First-principles data

## ZrTiSn2S8 in P2/m
PBE+D3(BJ) results
formation enthalpy: -0.95 eV per atom

## Hf2O6PbSr in I-42m
r²SCAN results
atomic volume: 13.8 Å^3/atom

## LiO3Os in R-3c
RPBE results
calculated band-gap energy: 0.00 eV

## HfO5W in Pm
PBEsol results
atomic volume: 13.6 Å^3/atom